{"formula": "tetragonal thallium aluminum selenide (TlAlSe₂)", "sg": "#140", "xc": "MS0", "formation energy from the elements [eV/atom]": -0.79}
{"formula": "tetragonal palladium cobalt germanide (PdCo₂Ge₂)", "sg": "#127", "case": "(100) slab, slab thickness = 10.2 Å", "xc": "r²SCAN", "remark": "doubtful", "net spin moment [μ_B/atom]": 0.27}
{"formula": "cubic Ta-Co-Ru-Al compound Ta₄Co₇RuAl₄", "sg": "#215", "xc": "GGA-PBEsol", "formation energy from the elements [eV/atom]": -0.48}
{"formula": "tetragonal scandium nickel aluminum nitride (ScNiAlN)", "sg": "#129", "case": "(101) slab, slab thickness = 9.4 Å", "xc": "BEEF-vdW", "remark": "doubtful: it includes the strain energy of another functional's geometry", "surface energy γ [J/m²]": 1.41}